DFT results

At the ωB97X-D3(BJ) level, gaseous PtI⁻ (singlet, anion of: platinum monoiodide) shows a zero-point energy EZP of 0.013 eV and an ω_harm of 214 cm-1.

At the a collision-limit estimate on r2SCAN-D4//PBE0-D3(BJ) level, the gas-phase reaction Pd(PMe3)3 → Pd(PMe3)2 + PMe3 (remark: not checked against measurements) shows a log10(k∞,max/s⁻¹) at 200 °C of 7.8, a log10(k∞,max/s⁻¹) at 300 °C of 9.6 and a log10(k∞,max/s⁻¹) at 400 °C of 10.8.

According to rev-vdW-DF2, one Sn atom on free-standing monolayer 1H-NbS2 with one S vacancy in the upper face (remark: the same calculation in r2SCAN+rVV10 missed its lab check) has an E_bind at the most favourable binding site, free-atom reference, positive when bound of 3.63 eV, an energy at the top of the pass-through barrier, relative to the atom far from the sheet of 0.52 eV, an energy relative to bulk Sn at its deepest site of -0.33 eV, a transition-state energy of through-layer migration, bulk tin as reference of 3.81 eV, a ΔE at the most stable site, relative to an adatom on the defect-free sheet of 0.62 eV and a saddle-point energy for permeation through the sheet, relative to an adatom on the pristine sheet of 4.77 eV.

According to ωB97M-V//r2SCAN+rVV10, HfI4 adsorbed on a full inhibitor layer of trimethoxy(propyl)silane (bound by Si(nPr)(OMe)3 + H* → SiC5H13O2* + CH4O; 2.8 per nm²), less one molecule per cell, on amorphous SiO₂ with 4.1 OH/nm² (1.45 nm² surface unit cell) (remark: not checked against measurements; one patch of a glass that a learned potential made; the slab has a lower form) has a ΔE_ads for the molecularly adsorbed state (negative = stable) of -1.67 eV.

At the PBEsol ΔSCF on r2SCAN+rVV10 geometries level, an O atom (bonded to H and C, and to 2 Mo of the surface) of intact adsorbed BuOH on Mo(110) slab with a p(2×1) array of O adatoms in threefold-coordinated hollows (½ monolayer) (surface concentration Γ = 0.89 nm⁻²) (remark: not checked against measurements) shows a core-level O 1s binding-energy shift (relative to O bonded to H and C in gaseous BuOH, after adding the adsorbate-free surface's work function) of 0.08 eV.

According to r2SCAN + transition-state theory with a kT/h prefactor, an N dangling bond (backed by two Si) near the interface of Si4O5N2 on Si(001) (3.7 Å into the amorphous Si4O5N2 from interface 2, total charge 0, reaction: N-H → bare N + H on a nearby anion) (remark: one path at one site in one model; not checked against measurements) has a log10(kf/s⁻¹) with zero-point energy correction at 125 °C of -23.3, a log10(kf/s⁻¹) with zero-point energy correction at 400 °C of -8.3, a log10 of the reverse-reaction rate per second with zero-point vibrational energy correction, 125 °C of 9.4 and a log10 of the reverse-reaction rate per second with zero-point vibrational energy correction, 400 °C of 11.0.

At the r²SCAN level, O interstitial at the Σ3 (112)[11̄0] symmetric tilt grain boundary in CsCl-type IrAl (solute coverage of one atom per 0.88 nm²) (remark: not checked against measurements) shows an E_seg at the most stable site, relative to a bulk IrAl interstitial site (negative = bound) of -2.06 eV.

At the ωB97M-V//ωB97X-D3(BJ) level, the gas-phase DEA reaction AlHCl + e⁻ → AlH⁻ + Cl (remark: not checked against measurements) shows a 0 K thermochemical limit for the reaction of 3.47 eV.

At the HSE06 on r2SCAN geometries level, an In atom (bonded to 5 O; 3.68 Å from the defect) at an O vacancy (charge 0; the missing O was bonded to 3 In and 1 Zn; nearest metals Zn at 1.9 Å, In at 2.0 Å, In at 2.1 Å, In at 2.3 Å and In at 3.7 Å) in amorphous In-Ga-Zn oxide (In:Ga:Zn = 4:1:1) (remark: such values missed their lab check, which had only other elements; a learned potential made the glass; it may ionize in a larger cell) shows a ¹¹⁵In NMR quadrupolar coupling parameter C_Q of -218 MHz.

According to PBE0-D3(BJ)//ωB97X-D3(BJ), the gas-phase dissociation AlMe(OEt) → Al(OEt) + CH3 (remark: not checked against measurements) has a 0 K bond dissociation energy of 1.46 eV.

At the r²SCAN level, a free-standing 1.24 nm thick (111) film of NiSi2 (Fm-3m) (12 atomic layers, both faces Si-terminated and cut 0.78 Å above the next Ni layer, with 8 O atoms/nm² adsorbed in an ordered layer on the top face, 300 K, current along [10-1], by projection on atomic spheres) shows a fraction of the ballistic conductance carried by layer 6 from the top (Si) of 4.1 %, a fraction of the ballistic conductance carried by layer 7 from the top (Si) of 4.3 %, a fraction of the ballistic conductance carried by layer 8 from the top (Ni) of 14.8 %, a fraction of the ballistic conductance carried by layer 9 from the top (Si) of 3.6 %, a fraction of the ballistic conductance carried by layer 10 from the top (Si) of 2.8 % and a fraction of the ballistic conductance carried by layer 11 from the top (Ni) of 17.6 %.

At the harmonic transition-state theory on RPBE//rev-vdW-DF2 level, TaNCl₂(a) + H(a) → TaNCl(a) + HCl(a) on an ε-TaN(101̄1) slab terminated by N atoms (remark: only an estimate, as no saddle converged; a reactant or product has no intact minimum) shows a log10 of the forward rate constant in site⁻¹ s⁻¹ at 200 °C and unit coverages of -30.8, a log10 of the forward rate constant in site⁻¹ s⁻¹ at 300 °C and unit coverages of -23.2 and a log10 of the forward rate constant in site⁻¹ s⁻¹ at 400 °C and unit coverages of -17.8.

According to r2SCAN+rVV10//rev-vdW-DF2, hydrogen loss from adsorbed SiH₃ (SiH₃* → SiH₂* + H*) on the Mo/Si-terminated (110) slab of tetragonal MoSi₂ (remark: not checked against measurements) has a ΔEr (each adsorbed species calculated separately) of -0.34 eV.

According to HSE06 ΔSCF on r2SCAN geometries, an O atom (neighbours Ga at 1.82 Å (which has 4 O), Ga at 1.86 Å (4 O), Zn at 1.98 Å (5 O); 3.28 Å from the defect) at an O vacancy (charge 0; the missing O was bonded to 2 In and 2 Zn; nearest metals In at 1.4 Å, Zn at 2.0 Å, Zn at 2.0 Å, Zn at 3.3 Å and Ga at 3.3 Å) in a-InGaZnO₄ (cooling rate 270 K/ps) (remark: not checked against measurements; a learned potential made the glass; the structure isn't a minimum in HSE06; includes a lasting rearrangement of the glass) has a ΔEB(O 1s) with respect to the pristine-film O average of 0.04 eV.

According to r2SCAN+rVV10//rev-vdW-DF2, CCHCHCC(ads) → CHCC(ads) + CHC(ads) on mixed-terminated (Al/Ni) NiAl(110) (remark: the same calculation in rev-vdW-DF2 missed its lab check) has a reaction barrier measured from the adsorbed reactant of 1.40 eV.

At the optB88-vdW//rev-vdW-DF2 level, scission of a ring bond in cyclo[C(CHC)CCHCHCH]*, yielding CCHCHCHCCHC*, on Rh(211) (remark: the same calculation in rev-vdW-DF2 missed its lab check) shows a reaction barrier measured from the adsorbed reactant of 0.99 eV.

According to GGA-PBEsol, the band of the Mo-O stretch of O bonded to Mo and Si (mixed with the skeletal bend at Si bonded to O and three Si; one mode per cell) at the reacting site after the step MoO2Cl2 → MoO2Cl* + Cl* on bare Si(100), with buckled dimers (p(2×2)) (1.2 nm² cell) (remark: the product may have lower forms) has a d_avg of the bonds involved in the stretching mode of 1.903 Å.

According to RPBE, a 2-atom Ru cluster on Ru(0001), with a full layer of H in fcc hollows (lowest-energy structure found, surface reactions included) (remark: the same calculation in r2SCAN+rVV10 missed its lab check; it reacts with the surface, and a lower structure may well be missing) has an energy gain per atom on clustering of isolated adatoms (positive if clustering is favourable) of 0.90 eV, an energy per atom relative to the bulk metal of 1.73 eV and an energy released per atom on forming the adsorbed cluster from free gas-phase atoms (positive if exothermic) of 4.25 eV.

According to PBEsol on HSE06 geometries, substitutional manganese on the gallium site in alpha-GaN (charge -1, spin 5/2, about C3v symmetry, nucleus: N with 3 Ga at 1.90 to 1.91 Å and 1 Mn at 2.08 Å, 2.08 Å from the atom with the most spin) has an isotropic part of the nitrogen-14 hyperfine tensor of 1.22 MHz, a dipolar hyperfine coupling T of ¹⁴N (A∥ = A_iso + 2T) of 0.37 MHz, a ¹⁴N nuclear quadrupole coupling constant of -1.35 MHz and an atomic spin population (Voronoi partitioning) of 0.091 electrons.

At the RPBE on rescaled rev-vdW-DF2 geometries level, subsurface interstitial O under the Cu(111) surface (2.0 O atoms/nm², most stable site 2.15 to 4.3 Å deep) (remark: the same calculation in rev-vdW-DF2 missed its lab check on pure metals) shows a ΔE_abs of O vs. gas-phase H₂O − H₂ (negative = exothermic) of 2.73 eV and an energy with respect to surface-adsorbed O of 1.75 eV.

At the r2SCAN+rVV10 level, acetic acid adsorbed on bare monoclinic HfO2(001) (coverage 0.95 per nm², intact) (remark: the surface is metastable, as it has a lower form; at best metastable, as a reacted form is lower in r2SCAN+rVV10; a bond of the surface opens) shows a distortion energy of the surface on adsorption of 1.49 eV, an E_def(adsorbate) of 2.65 eV, an interaction energy between the deformed adsorbate and the deformed surface of -7.06 eV and a nonlocal dispersion contribution to the adsorption energy of -0.38 eV.

According to ωB97M(2)//PBE0-D3(BJ), the gas-phase reaction TeHCl → TeCl + H (remark: spin-orbit coupling is treated only roughly) has a reaction enthalpy for bond cleavage at 298 K of 255.8 kJ mol⁻¹.

According to ωB97M-V//ωB97X-D3(BJ), the gas-phase dissociative ionization e⁻ + GeF4(thf) → GeF3(thf) + F⁺ + 2 e⁻ (thf: tetrahydrofuran) (remark: not checked against measurements) has a 0 K thermochemical limit for the reaction of 22.67 eV.

At the RPBE//rev-vdW-DF2 level, surface-bound CHCCHCCH on PtSi (011) in the b < a < c axis setting, Si-terminated (remark: the same calculation in rev-vdW-DF2 missed its lab check) shows a ΔEf [CH₄(g)/H₂(g) reference] of 8.15 eV.

At the r²SCAN level, Si on La's site next to a vacancy of La in hexagonal La2O3 (P-3m1) (charge -2, atom: Si with 4 O at 1.64 to 1.67 Å, part of the defect) shows a QTAIM atomic charge of Si in the ground state of 3.15 e.

According to ωB97M-V//PBE0-D3(BJ), the gas-phase reaction SnH3(SiH3) → SnH2 + SiH4 (remark: not checked against measurements) has a one-step enthalpy of the transition state relative to the reactants at 298 K of 143.0 kJ mol⁻¹, a GTS − G_reactants at 298 K and 1 bar, single step of 142 kJ mol⁻¹, a GTS − G_reactants at 500 K and 1 bar, single step of 142 kJ mol⁻¹ and a GTS − G_reactants at 700 K and 1 bar, single step of 143 kJ mol⁻¹.

According to PBE0-D3(BJ), the gas-phase reaction Pd(PF3)4 → Pd(PF3)3 + PF3 has a d(Pd-P) to the leaving ligand in the reactant of 2.268 Å, a sum of Wiberg-Mayer bond orders to the leaving ligand of 0.48, a reciprocal of the compliance constant of the bond that breaks of 136 N/m, a Q_Bader(L), L = leaving ligand, reactant geometry of 0.06 e and an electronic dissociation energy to unrelaxed fragments of 130 kJ mol⁻¹.

At the r²SCAN level, the complex formed by substitutional nitrogen on the sulfur site and substitutional niobium on the molybdenum site in molybdenite (MoS₂) (P6₃/mmc) (2H polytype, at the measured lattice, charge 0, Cs symmetry, local vibrational mode: the 2nd highest of 4) shows a kinetic energy distribution (KED) fraction for the N atom in the defect of 0.92, a kinetic energy fraction of the mode localized on a Nb neighbor at 2.02 Å from the defect N of 0.04 and a vibration angle of the defect's N atom with respect to the c-axis of 78 deg.

According to DD-r2SCAN, Na on In's site in zinc-blende InP (F-43m) (in its lowest form at each charge) has a ΔV_rel (q = -2, EF = EV) of 6.9 Å^3, a relaxation volume at charge -2, Fermi level at the bottom of the conduction band of -21.2 Å^3, a dΔE_f/dε for (001) in-plane biaxial strain (positive in tension), q = -2, εF = 0 at the VBM of -28 meV/% and a dE_f/dε (uniaxial stress ∥ [110], tensile ε > 0, q = -2, EF = E_VBM) of -14 meV/%.

According to scalar-relativistic ωB97M-V, the Pb–Bi pair (neutral atoms, isolated) (most stable electronic state found, E = 0 for the dissociated atoms) (remark: not checked against measurements) has a pair potential V(r) at r = 0.45 Å of 8682.8 eV, a pair potential V(r) at r = 0.5 Å of 6114.0 eV, a pair potential V(r) at r = 0.6 Å of 3302.6 eV, a pair potential V(r) at r = 0.7 Å of 1917.4 eV, a pair potential V(r) at r = 0.8 Å of 1156.0 eV and a pair potential V(r) at r = 0.9 Å of 720.1 eV.

At the CCSD(T)//PBE0-D3(BJ) level, the gas-phase reaction Zr(NHEt)(NMe2)3 → ZrH(NMe2)3 + HN=CHMe (remark: not checked against measurements) shows a molar enthalpy of reaction, Δ_rH_m, at 298 K of 177.8 kJ mol⁻¹.

According to PBEsol (partly with r2SCAN force constants) + T-matrix and Boltzmann transport, substitutional nitrogen on the oxygen site in B4 ZnO (charge state -1, free-carrier scattering neglected, defect concentration 1 × 10²⁰ cm⁻³, T = 300 K, RTA) (remark: the same calculation in r2SCAN missed its lab check on dopants that give free carriers; the defect's scattering is probably a little low) has a frequency at which the cumulative κL reaches 50% of its total of 2.1 THz and a phonon mean-free-path threshold below which 50% of heat conduction occurs of 130 nm.